formula  case  theory  remark  ¹⁷O quadrupole coupling C_Q (eQV_zz/h) [MHz]  η (EFG)
amorphous InGaZnO4 (cooled at 3 K/ps)  O atom (bonded to 3 In; 2.97 Å from the defect) at an O vacancy holding one H (charge +1; as H on metal; the missing O was bonded to 3 In and 1 Zn; nearest metals Zn at 2.0 Å, In at 2.0 Å, In at 2.7 Å, In at 3.1 Å and Ga at 3.3 Å)  r²SCAN  such values missed their lab check; a learned potential made the glass  3.76  0.37